{"compound": "α-cristobalite SiO2(101) surface with 4.9 single silanol groups per nm²", "system": "band of the O-H stretch of weakly hydrogen-bonded OH bonded to Si (the higher in wavenumber of 2 such; one mode per cell) at the reacting site before the step O-MoCl4* + H2O → O-MoCl3(OH)* + HCl (earlier: MoCl5 binds at O-H and loses Cl as HCl), 1.6 nm² surface cell", "method": "GGA-PBEsol", "mean length of the bonds involved in the stretch [Å]": 0.985}
{"compound": "H–Si(111) (one Si–H bond per surface Si)", "system": "band of the Hf-N stretch of N bonded to two C and Hf (mixed with the rock of CH3 bonded to C; skeletal bend at N bonded to two C and Hf; 2 modes per cell) at the reacting site after the step Si-H* + Hf(NEtMe)4 → Si-Hf(NEtMe)3* + HNEtMe, 1.2 nm² surface cell", "method": "rev-vdW-DF2", "remark": "the product may have lower forms", "mean length of the bonds involved in the stretch [Å]": 2.021}